formula	symmetry	case	functional	remark	result
MoRhPt$_2$Al$_4$	P4mm	-	r2SCAN meta-GGA	-	average DOS within approximately ±0.2 eV of the Fermi level 0.572 states/eV per atom
NbMoPd	P4/nmm	+1% biaxial strain in the (001) plane	HSE06 hybrid DFT	-	average DOS within approximately ±0.2 eV of the Fermi level 0.500 states/eV per atom; ΔE vs. the undeformed cell 3.667 meV atom⁻¹; average in-plane stress (σ$_{xx}$ + σ$_{yy}$)/2 (tensile > 0) 3.565 GPa
HfTi$_2$Al$_4$	I4/mmm	-	r2SCAN+SOC	-	average DOS within approximately ±0.2 eV of the Fermi level 0.670 states/eV per atom
Ti6Zn2C	P4/mmm	-	HISS	-	average DOS within approximately ±0.2 eV of the Fermi level 0.464 states/eV per atom
SrZn$_2$Al$_2$	I4/mmm	lattice fixed to that of LaZn$_2$Al$_2$	r2SCAN meta-GGA	-	average DOS within approximately ±0.2 eV of the Fermi level 0.330 states/eV per atom; polarization-averaged intraband plasma energy 6.098 eV; intraband plasma energy for polarisation parallel to the basal plane 6.239 eV; unscreened plasma frequency along c 5.806 eV; bulk resistivity × MFP, directional mean 12.85 10⁻¹⁶ Ω m²; ab-plane ρ × λ 12.21 10⁻¹⁶ Ω m²
Pt$_3$Ru$_3$GeSi$_2$	P$\bar{6}$2m	-	r2SCAN meta-GGA	-	average DOS within approximately ±0.2 eV of the Fermi level 0.769 states/eV per atom
PtAg$_5$	P4/mmm	-	TM	-	average DOS within approximately ±0.2 eV of the Fermi level 0.331 states/eV per atom; energy relative to the P$\bar{6}$2m phase -4.07 meV atom⁻¹
Sr2Pt2GaGe	P4mm	-	r2SCAN-L	-	average DOS within approximately ±0.2 eV of the Fermi level 0.686 states/eV per atom
TiGa	P4/mmm	on the lattice of TiAl	HSE06 hybrid DFT	doubtful	average DOS within approximately ±0.2 eV of the Fermi level 0.509 states/eV per atom
W$_2$SnP	P4mm	-	SOGGA11	-	average DOS within approximately ±0.2 eV of the Fermi level 0.571 states/eV per atom; Fermi velocity averaged over the Fermi surface 3.676 10⁵ m/s
SrZn	Cmcm	-	AM05	-	average DOS within approximately ±0.2 eV of the Fermi level 0.919 states/eV per atom; Fermi velocity averaged over the Fermi surface 3.591 10⁵ m/s
CoNiGeSi$_3$	R3m	-0.8% strain applied along the [0001] axis	vdW-DF2	-	average DOS within approximately ±0.2 eV of the Fermi level 0.278 states/eV per atom; ΔE vs. the undeformed cell 0.373 meV atom⁻¹; longitudinal stress in uniaxial tension (+) or compression (−) -1.069 GPa